Simulation summary

Within PBE0-D3(BJ)//ωB97X-D3(BJ), gas-phase AsCl₂Br fragmenting into AsCl₂ and atomic bromine (remark: not checked against measurements) is found to have a bond dissociation energy at 0 K of 2.61 eV.
gas-phase RhF₂(NH₂) fragmenting into RhF(NH₂) and atomic fluorine was studied in CCSD(T)//ωB97X-D3(BJ) (remark: not checked against measurements; a ground state's spin is unsure), where its bond dissociation energy at 0 K equals 3.52 eV.
Within B2GP-PLYP-D3(BJ)//ωB97X-D3(BJ), gas-phase OsI₃ fragmenting into OsI₂ and atomic iodine (remark: not checked against measurements) is found to have a bond dissociation energy at 0 K of 2.35 eV.
Within r2SCAN-D4//ωB97X-D3(BJ), the gas-phase dissociation Mn(iPr-amd) → Mn + iPr-amd (iPr-amd: N,N'-diisopropylacetamidinato) (remark: not checked against measurements) is found to have a bond dissociation energy at 0 K of 3.15 eV.
the gas-phase dissociation TaF2Cl3 → TaFCl3 + F was studied in r2SCAN-D4//ωB97X-D3(BJ) (remark: not checked against measurements), where its bond dissociation energy at 0 K equals 5.73 eV.
gas-phase BF(NH₂) fragmenting into B(NH₂) and atomic fluorine was studied in PBE0-D3(BJ)//ωB97X-D3(BJ) (remark: not checked against measurements), where its bond dissociation energy at 0 K equals 5.76 eV.
Within B2GP-PLYP-D3(BJ)//ωB97X-D3(BJ), the gas-phase dissociation Hf(vinyl)(OMe)3 → Hf(vinyl)(OMe)2 + OCH3 (remark: not checked against measurements) is found to have a bond dissociation energy at 0 K of 5.37 eV.
Within CCSD(T)//ωB97X-D3(BJ), gas-phase GaCl₃(PH₃) fragmenting into GaCl₂(PH₃) and atomic chlorine (remark: not checked against measurements) is found to have a bond dissociation energy at 0 K of 4.39 eV.
the gas-phase dissociation ZnEt2(thf) → ZnEt(thf) + C2H5 (thf: tetrahydrofuran) was studied in PBE0-D3(BJ)//ωB97X-D3(BJ) (remark: not checked against measurements), where its bond dissociation energy at 0 K equals 2.76 eV.
the gas-phase dissociation GaCl3(NCMe) → GaCl3 + MeCN (NCMe: acetonitrile) was studied in ωB97M-V//ωB97X-D3(BJ) (remark: not checked against measurements), where its bond dissociation energy at 0 K equals 0.90 eV.
Within ωB97M-V//ωB97X-D3(BJ), the gas-phase dissociation ZnMe(SiCl3) → Zn(SiCl3) + CH3 (remark: not checked against measurements) is found to have a bond dissociation energy at 0 K of 3.07 eV.
Within ωB97M-V//ωB97X-D3(BJ), the gas-phase dissociation Ru(allyl)Cl(CO)3 → Ru(allyl)Cl(CO)2 + CO (remark: not checked against measurements) is found to have a bond dissociation energy at 0 K of 1.46 eV.